[rVV10] Al2B2N3As (P-6m2): mean atomic volume = 16.4 Å³ per atom
[rev-vdW-DF2] orthorhombic AlBN2 (Amm2, #38): mean atomic volume = 10.7 Å³ per atom
[PBEsol] monoclinic ordered Ge0.5Si0.5O2 (P21/c, #14), ε_[001] = -1%, uniaxial: mean atomic volume = 8.7 Å³ per atom
[MACE-MPA-0 (machine-learned potential)] tetragonal GeYSbS4 (I-4m2, #119): mean atomic volume = 23.7 Å³ per atom
[r2SCAN+D3(BJ)] trigonal ordered Hf0.25Zr0.25Ti0.5Se2 (P3m1, #156): mean atomic volume = 23.6 Å³ per atom
[PET-OMat-S+D3(BJ) (machine-learned potential)] monoclinic ordered Ge1.5Si1.5N4 (C2, #5): mean atomic volume = 10.5 Å³ per atom
[PET-MAD-S 1.6 (machine-learned potential)] In3GaP3Sb (Pm), -1% uniaxial strain along [010]: mean atomic volume = 26.3 Å³ per atom
[rVV10] tetragonal Fe2OSe (P4/mmm, #123) (remark: not the ground state): mean atomic volume = 14.0 Å³ per atom